Calculated properties

monoclinic Al8 Gd2 Ge4 Hg1 Pt1 (space group C2/m) was studied in DFT-HSE06, where its formation energy equals -0.5 eV/atom.
Within DFT (LDA), tetragonal Pb5 S3 Se3 Sn1 (space group P4/mmm) is found to have a formation energy of -0.5 eV/atom.
Within PET-OMat-S (machine-learned potential), tetragonal Fe2 Ru9 Zn1 (space group P4/mmm) is found to have a formation energy of 0.2 eV/atom.
trigonal Cu2 Pd1 Te6 (space group P-31m) was studied in SevenNet-0 (machine-learned potential), where its formation energy equals -0.2 eV/atom.